FrNa2LiCu2P2 (space group C2/m); DFT (PBEsol); minimum first-shell coordination distance d$_{min}$ of P 2.223 Å; longest P–neighbour distance in the first coordination sphere 2.462 Å
In$_{3}$Ga$_{4}$P$_{6}$As (space group Cm, no. 8); r2SCAN meta-GGA; minimum first-shell coordination distance d$_{min}$ of P 2.350 Å; longest P–neighbour distance in the first coordination sphere 2.547 Å
CaTiP2O8 (space group C2/m, #12); r2SCAN meta-GGA; minimum first-shell coordination distance d$_{min}$ of P 1.496 Å; longest P–neighbour distance in the first coordination sphere 1.555 Å
Sb$_{2}$PTe$_{3}$ (space group Cm, no. 8); r²SCAN+D3(BJ); minimum first-shell coordination distance d$_{min}$ of P 2.532 Å; longest P–neighbour distance in the first coordination sphere 3.099 Å
Ni$_{8}$As$_{2}$P (space group C2/m, no. 12); r2SCAN meta-GGA; minimum first-shell coordination distance d$_{min}$ of P 2.244 Å; longest P–neighbour distance in the first coordination sphere 2.283 Å
CsScH2P2O8 (space group P21/c); r2SCAN meta-GGA; minimum first-shell coordination distance d$_{min}$ of P 1.515 Å; longest P–neighbour distance in the first coordination sphere 1.606 Å
Ga3BN3P (space group Cm); r2SCAN meta-GGA; minimum first-shell coordination distance d$_{min}$ of P 1.939 Å; longest P–neighbour distance in the first coordination sphere 1.939 Å
P$_{4}$SO$_{6}$ (space group P2$_{1}$/c, no. 14); r²SCAN+D3(BJ); minimum first-shell coordination distance d$_{min}$ of P 1.596 Å; longest P–neighbour distance in the first coordination sphere 1.682 Å
Ga$_{5}$AlP$_{2}$Sb$_{4}$ (space group C2, no. 5); r2SCAN meta-GGA; minimum first-shell coordination distance d$_{min}$ of P 2.392 Å; longest P–neighbour distance in the first coordination sphere 2.410 Å
InAl$_{7}$As$_{7}$P (space group Cm, no. 8); r2SCAN meta-GGA; minimum first-shell coordination distance d$_{min}$ of P 2.386 Å; longest P–neighbour distance in the first coordination sphere 2.554 Å
CoPSe (space group P21/c); HSE06 hybrid DFT; minimum first-shell coordination distance d$_{min}$ of P 2.213 Å; longest P–neighbour distance in the first coordination sphere 2.306 Å